| compound | symmetry | method | result |
|---|---|---|---|
| monoclinic Ti-Ta-Al compound Ti2TaAl9 | C2/m | PET-MAD-S 1.6 (machine-learned potential) | Voigt–Reuss–Hill shear modulus 93.87 GPa; modulus of elasticity (Hill average) 217.5 GPa; isotropic Poisson ratio (VRH) 0.159; polycrystalline longitudinal sound velocity 7.088 km/s; transverse elastic wave velocity in the polycrystal 4.514 km/s; elastic Debye temperature θD 591.2 K |
| tetragonal Ta-Pt compound TaPt8 | I4/mmm | PET-OMAD-S (machine-learned potential) | Voigt–Reuss–Hill shear modulus 89.51 GPa; modulus of elasticity (Hill average) 241.2 GPa; C11 393.6 GPa; C12 174.2 GPa; C13 221.9 GPa; C33 349.4 GPa |
| L12 NiFe3 | Pm-3m | MACE-MPA-0 (machine-learned potential) | Voigt–Reuss–Hill shear modulus 46.29 GPa; modulus of elasticity (Hill average) 124.3 GPa; mixing energy relative to Ni and Fe in the Fm-3m structure -45.72 meV per atom; isotropic Poisson ratio (VRH) 0.342; polycrystalline longitudinal sound velocity 4.881 km/s; transverse elastic wave velocity in the polycrystal 2.389 km/s |
| cubic AgCuB2C8N8 | F-43m | SevenNet-l3i5 (machine-learned potential) | Voigt–Reuss–Hill shear modulus 7.71 GPa; modulus of elasticity (Hill average) 21.97 GPa; highest zone-center phonon frequency of the computed cell 2347 1/cm; isotropic Poisson ratio (VRH) 0.425; polycrystalline longitudinal sound velocity 5.557 km/s; transverse elastic wave velocity in the polycrystal 2.011 km/s |
| trigonal Co-Cu compound Co5Cu2 | P3m1 | EAM (force field) | Voigt–Reuss–Hill shear modulus 62.53 GPa; modulus of elasticity (Hill average) 166.0 GPa; C11 247.3 GPa; C12 136.7 GPa; C13 93.07 GPa; C33 302.7 GPa |
| Na2SnCl4 | Cmmm | DFT-PBEsol | Voigt–Reuss–Hill shear modulus 8.63 GPa; modulus of elasticity (Hill average) 21.75 GPa; isotropic Poisson ratio (VRH) 0.260; polycrystalline longitudinal sound velocity 3.114 km/s; transverse elastic wave velocity in the polycrystal 1.774 km/s; elastic Debye temperature θD 196.9 K |
| monoclinic CdHg2Zn2S5 (cadmium mercury zinc sulfide) | Cm | PET-OMat-S (machine-learned potential) | Voigt–Reuss–Hill shear modulus 22.02 GPa; modulus of elasticity (Hill average) 58.50 GPa; highest zone-center phonon frequency of the computed cell 297.9 1/cm; mixing energy relative to Hg3Zn2S5 and Cd3Zn2S5 in the Cm structure 0.688 meV per atom; isotropic Poisson ratio (VRH) 0.329; polycrystalline longitudinal sound velocity 3.924 km/s |
| monoclinic Sn2Be2PAs3 | C2 | MACE-MPA-0 (machine-learned potential) | Voigt–Reuss–Hill shear modulus 37.81 GPa; modulus of elasticity (Hill average) 95.41 GPa; isotropic Poisson ratio (VRH) 0.262 |
| Hf4Mn3Ir | Pmmm | SevenNet-0 (machine-learned potential) | Voigt–Reuss–Hill shear modulus 32.60 GPa; modulus of elasticity (Hill average) 92.01 GPa; isotropic Poisson ratio (VRH) 0.411; polycrystalline longitudinal sound velocity 3.946 km/s; transverse elastic wave velocity in the polycrystal 1.532 km/s; elastic Debye temperature θD 205.2 K |
| monoclinic La2Ti2O7 (lanthanum titanium oxide) | C2/m | DFT-PBEsol | Voigt–Reuss–Hill shear modulus 25.36 GPa; modulus of elasticity (Hill average) 69.81 GPa; isotropic Poisson ratio (VRH) 0.376; polycrystalline longitudinal sound velocity 5.323 km/s; transverse elastic wave velocity in the polycrystal 2.370 km/s |
| cubic Cs2SnF6 (cesium tin fluoride) | Fm-3m | DFT-r2SCAN | Voigt–Reuss–Hill shear modulus 5.92 GPa; modulus of elasticity (Hill average) 15.75 GPa; C11 23.41 GPa; C12 11.66 GPa |
| orthorhombic Ta-Nb-Ni-Cu compound Ta3NbNi8Cu4 | Fmm2 | PET-OMat-S (machine-learned potential) | Voigt–Reuss–Hill shear modulus 71.32 GPa; modulus of elasticity (Hill average) 191.3 GPa; highest zone-center phonon frequency of the computed cell 263.2 1/cm; mixing energy relative to NbNi2Cu and TaNi2Cu in the Pmmn structure 0.121 meV per atom; isotropic Poisson ratio (VRH) 0.341; polycrystalline longitudinal sound velocity 5.147 km/s |
| monoclinic SrIn2I4 (strontium indium iodide) | C2/m | SevenNet-0 (machine-learned potential) | Voigt–Reuss–Hill shear modulus 2.91 GPa; modulus of elasticity (Hill average) 7.62 GPa; isotropic Poisson ratio (VRH) 0.308; polycrystalline longitudinal sound velocity 1.570 km/s; transverse elastic wave velocity in the polycrystal 0.827 km/s; elastic Debye temperature θD 76.84 K |
| orthorhombic La-Rh-Pt compound LaRh2Pt3 | Cmmm | SevenNet-0 (machine-learned potential) | Voigt–Reuss–Hill shear modulus 53.46 GPa; modulus of elasticity (Hill average) 144.7 GPa; isotropic Poisson ratio (VRH) 0.353; polycrystalline longitudinal sound velocity 4.116 km/s; transverse elastic wave velocity in the polycrystal 1.962 km/s; elastic Debye temperature θD 248.2 K |
| tetragonal YGe2TaO8 | I-4m2 | SevenNet-l3i5 (machine-learned potential) | Voigt–Reuss–Hill shear modulus 77.96 GPa; modulus of elasticity (Hill average) 205.1 GPa; C11 327.0 GPa; C12 71.36 GPa; C13 119.5 GPa; C33 412.7 GPa |
| tetragonal CoPdSi (cobalt palladium silicide) | P4/nmm | PET-OMat-S (machine-learned potential) | Voigt–Reuss–Hill shear modulus 60.43 GPa; modulus of elasticity (Hill average) 162.8 GPa; C11 228.0 GPa; C12 127.3 GPa; C13 157.6 GPa; C33 284.8 GPa |